Q: What does PET-OMAD-S (machine-learned potential) give for Si substituting for Ge (next to 1 Ge and 4 Rh) in Y2IrRh3Ge4 in C222 (1 in 12)?
A: The substitutional energy is -0.64 eV.